First-principles data

Nb<sub>2</sub>RhAl<sub>3</sub>(10-10) (P6<sub>3</sub>/mmc, No. 194), film thickness 9.0 Å
functional: PBEsol+DMFT
largest long-lived d-shell local moment in the paramagnetic state: 0.148 Bohr magnetons
largest instantaneous d-electron local moment: 1.771 Bohr magnetons
mass enhancement m*/m: 1.103